MACE-MPA-0 (machine-learned potential) gives Li$_{5}$AgCu$_{4}$ in Cmmm, orthorhombic (uniaxial strain ε = -2.25% along [100]) (remark: without LO-TO splitting) a top zone-centre optical mode of 412 cm-1.